Computed values

When the (010) surface plane of MnRh₃Pt (P2₁/m) (3.8 Å film) is calculated with GGA-PBEsol (remark: not the ground state), the work function is 5.14 eV.

When a slab cut parallel to the (100) plane of Sc₂Al₃Ge₂ (about 10 Å thick (on the ordered crystal's own axes), with Mg for the outermost Al) is calculated with HSE06 hybrid DFT, the work function is 3.36 eV.